| Formula | Symmetry | System | Functional | Remark | Result |
|---|---|---|---|---|---|
| Ru3CoNiAl5 | P4mm, tetragonal | at 12 gigapascals | TM | - | N(E) within ~0.2 eV of E_F 0.515 states/eV per atom |
| WCuAl | Imma, orthorhombic | - | DFT (PBEsol) | - | ΔE_f -0.1 eV atom⁻¹ |
| PbMn6Te7 | R3m, rhombohedral | - | DFT (PBEsol) | doubtful | ΔE_f 0.1 eV atom⁻¹ |
| UFe5Si3 | P4/mmm, tetragonal | - | DFT (PBEsol) | doubtful | elastic stiffness c13 144.7 GPa; elastic stiffness c33 340.3 GPa; elastic stiffness c44 140.1 GPa; max. atomic spin moment m_s 2.301 Bohr magnetons; Poisson's ratio (Voigt–Reuss–Hill average) 0.249; longitudinal sound velocity v_l (polycrystalline) 6.451 km/s |
| C4N5S3 | P-1, triclinic | at 1 gigapascals | HSE06+D3(BJ) | - | theoretical E_gap 0.0 eV |
| ZnSiPAs | Cc | - | DFT (PBEsol) | - | electron effective mass 0.34 m0 |
| L21 TiFe2Ga | - | (001) plane strained biaxially by +0.75% | MACE-MPA-0 (machine-learned potential) | - | elastic strain energy 1.066 meV/atom; average of the two in-plane principal stresses (tension taken as positive) 1.822 GPa |
| RhTeCl | C2/m | - | SevenNet-l3i5+D3(BJ) (machine-learned potential) | - | mean atomic volume 22 A^3/atom |